## cassiterite (SnO2), defect pair of an indium substitutional on tin and a nitrogen substitutional on oxygen, in its lowest form at each charge
HSE06 results
remark: the pair may not be bound; its two charges lie on unlike sites or axes; not checked against measurements
(3+/-) charge transition level above the VBM: 1.48 eV
dε(+3/-1)/dP, referenced to the VBM: -6 meV/GPa
d[EC − ε(+3/-1)]/dP: 61 meV/GPa

## one Br atom on free-standing graphene with a Stone-Thrower-Wales defect
rev-vdW-DF2 on r2SCAN+rVV10 geometries results
remark: r2SCAN+rVV10 missed the one such barrier measured; bonds of the sheet break open; the atom probably desorbs more easily than it passes; partly strain, at r2SCAN+rVV10's lattice constant
through-sheet diffusion barrier measured from the landing position: 7.32 eV

## decomposition of Co(CH2CHCH2)(CO)3* to Co(CH2CHCH)(CO)3* + H* over Co/Si-terminated CoSi(100) in the presence of preadsorbed atomic chlorine (6.4 atoms/nm²), 1.56 nm² cell
r2SCAN+rVV10//rev-vdW-DF2 results
remark: the same calculation in rev-vdW-DF2 missed its lab check on clean surfaces' barriers; the barrier may be too high, as the path starts above the reactants' lowest state; the surface itself rearranges; the layer rearranges into a higher form than its reference, and a lower one may exist; the slab's lower magnetic state isn't used
transition-state energy relative to that on the clean surface, both referenced to the gas phase: 1.69 eV

## a-SiC:H with 42 at.% H (modeled as Si40C44H60), one He atom, at one cell's bottleneck, in a ring of 13 Si and 13 C atoms, centred 1.23 Å from the nearest atom of the undisturbed glass, closest contact He to H 1.78 Å, at the transition state
r2SCAN+rVV10 results
remark: the glass is a bond-switching model
highest harmonic vibrational wavenumber of the guest in the rigid glass: 440 cm-1
ω_harm of the guest (2nd highest mode, fixed host): 410 cm-1